{"formula": "In5Ga2As7", "sg": "R3m", "case": "point defect V_{In}[0] (site 2 of 5), cell size N_atoms = 42", "xc": "DFT-HSE06", "remark": "doubtful", "net spin moment of the cell [μB]": 1}
{"formula": "ZnTa2O6 (zinc tantalate)", "sg": "C2", "xc": "DFT-PBEsol", "static dielectric constant": 14.8, "lab value": "ZnTa2O6 (Pbcn): static permittivity = 38 (ceramic, microwave frequency)"}
{"formula": "Pt5S4", "sg": "P21/c", "xc": "DFT-PBEsol", "density of states within about 0.4 eV of the Fermi level [states/eV per atom]": 0.310}
{"formula": "TiGeO4", "sg": "C2/m", "case": "(110) surface, 3.5 Å film", "xc": "r2SCAN+D3(BJ)", "electron affinity [eV]": 4.76}
{"formula": "Hf3Ir3GaGe2", "sg": "P-62m", "xc": "PET-OMAD-S (machine-learned potential)", "remark": "without LO-TO splitting", "highest zone-center phonon frequency [cm⁻¹]": 269}
{"formula": "TiIn3", "sg": "I4/mmm", "case": "(100) surface, 8.3 Å film", "xc": "r2SCAN+SOC", "density of states within about 0.2 eV of the Fermi level [states/eV per atom]": 0.952}
{"formula": "pyrite-type stannic oxide", "case": "point defect Si_{O}, substitution level 1/16", "xc": "DFT-r2SCAN", "lattice constant a [Å]": 5.235, "mean distance from the doped site to its 3 nearest neighbours [Å]": 2.180, "change in volume per atom [%]": 8.018}
{"formula": "LaRhPtAl2", "sg": "P4/nmm", "case": "point defect V_{Pt}[0], cell size N_atoms = 30", "xc": "DFT-r2SCAN", "mean outward shift of the defect site's first shell of neighbours [Å]": 0.042, "largest shift of a host atom [Å]": 0.100}
{"formula": "Ba3SiO5", "sg": "I4/mcm", "case": "Be substituting for Si, 1 in 4", "xc": "DFT-PBEsol", "net spin moment of the cell [μB]": 2, "largest spin moment on one atom [μB]": 0.253}
{"formula": "Pb3CdSe3Te", "sg": "R3m", "case": "neutral Pb-on-Te antisite, 32-atom cell", "xc": "PBEsol+SOC", "net spin moment of the cell [μB]": 0.034, "largest spin moment on one atom [μB]": 0.000}
{"formula": "L21 MnCu2Al", "case": "point defect Si_{Al}, 25% Si substitution", "xc": "DFT (LDA)", "net spin moment of the cell [μB]": 13.17, "largest spin moment on one atom [μB]": 3.042}
{"formula": "CdVO3", "sg": "Pnma", "case": "neutral O vacancy (4-fold site), 40-atom cell, from the pure elements", "xc": "DFT-r2SCAN", "formation energy [eV]": 4.08}
{"formula": "Ba2TiSe4", "sg": "I4/mmm", "case": "(100) surface, 4.9 Å film", "xc": "DFT-HSE06", "electron affinity [eV]": 3.20}
{"formula": "NbV2Ir5", "sg": "Amm2", "xc": "optB88-vdW", "density of states within about 0.4 eV of the Fermi level [states/eV per atom]": 0.836}
{"formula": "Mn2CoGa", "sg": "F-43m", "case": "Mg substituting for Ga, 1 in 8", "xc": "DFT-r2SCAN", "remark": "doubtful: the run may have ended in a false, metastable or unconverged electronic or spin state", "lattice constant a [Å]": 5.905, "mean distance from the doped site to its 8 nearest neighbours [Å]": 2.603, "change in volume per atom [%]": 0.623}
{"formula": "LiBr", "sg": "F-43m", "case": "neutral Kr interstitial, 54-atom cell", "xc": "DFT-r2SCAN", "largest shift of a host atom [Å]": 2.025}
{"formula": "Ba3InS4Cl", "sg": "I4/mcm", "case": "neutral In vacancy, 36-atom cell", "xc": "sX-LDA", "calculated widest gap near the Fermi level [eV]": 1.366, "calculated gap between filled and empty levels [eV]": 1.366, "net spin moment of the cell [μB]": 1, "largest spin moment on one atom [μB]": 0.326}
{"formula": "B2 VRu", "xc": "PBEsol+DMFT", "largest lasting moment of a d shell in the paramagnet [μB]": 0.453, "largest instantaneous moment of a d shell [μB]": 1.889}
{"formula": "YbNiGa", "sg": "Pnma", "case": "(001) surface, 7.3 Å film", "xc": "HSEsol", "calculated band gap [eV]": 0.00}
{"formula": "TiV7", "sg": "R-3m", "case": "point defect Va_{V}[0] (next to 1 Ti and 7 V), in the titanium-rich limit, using a cell of 32 atoms", "xc": "DFT-PBEsol", "formation energy [eV]": 2.09}
{"formula": "(100) NiAg2Al4 surface", "sg": "I4mm", "case": "thickness t = 7.1 Å", "xc": "HSEsol", "remark": "doubtful: the cells may differ in a second way, such as a distortion that only some of them made, so their differences needn't come from the stated change", "work function [eV]": 4.28}
{"formula": "Mg4La4BiSb3O2", "sg": "Amm2", "xc": "MACE-MPA-0 (machine-learned potential)", "volume [Å³ per atom]": 24.1}
{"formula": "GaAl3As3Sb", "sg": "P3m1", "case": "point defect Al_{Sb}[0], cell size N_atoms = 32", "xc": "DFT-r2SCAN", "calculated gap between filled and empty levels [eV]": 0.000}
{"formula": "Pb7Bi4Se13", "sg": "P-1", "case": "point defect Se_{Bi}[0] (site 1 of 2), cell size N_atoms = 48", "xc": "DFT-PBEsol", "remark": "doubtful", "net spin moment of the cell [μB]": 0.085, "largest spin moment on one atom [μB]": 0.020}
{"formula": "MgCd4Zn2Te7", "sg": "Imm2", "xc": "SCAN0", "calculated widest gap near the Fermi level [eV]": 2.522, "calculated gap between filled and empty levels [eV]": 2.522}
{"formula": "(010) CrMnSb2O8 surface", "sg": "Cmmm", "case": "thickness t = 9.9 Å", "xc": "DFT-HSE06", "remark": "not the ground state", "calculated band gap [eV]": 2.19}
{"formula": "CsRb2Cr3Se6", "sg": "Cm", "xc": "mBEEF", "volume [Å³ per atom]": 25.8}
{"formula": "CaMg4Rh", "sg": "Pmma", "case": "point defect Cd_{Mg} (6-fold site), substitution level 1/16", "xc": "DFT (LDA)", "substitution energy [eV]": -0.14}
{"formula": "NbNi2", "sg": "P63/mmc", "xc": "DFT-HSE06", "remark": "doubtful: it includes the strain energy of another functional's geometry", "formation energy [eV per atom]": -0.02}
{"formula": "TiNbMo2", "sg": "Fm-3m", "case": "neutral Mo vacancy, 32-atom cell", "xc": "DFT-r2SCAN", "mean outward shift of the defect site's first shell of neighbours [Å]": -0.042, "largest shift of a host atom [Å]": 0.049}
{"formula": "(100) ordered CdS0.5Te0.5 surface", "sg": "Pmn21", "case": "thickness t = 6.5 Å", "xc": "BLYP+D3", "electron affinity [eV]": 3.51}
{"formula": "Au5Sn", "sg": "C2/m", "xc": "DFT-r2SCAN", "remark": "doubtful", "refractive index at 589 nm": 1.494}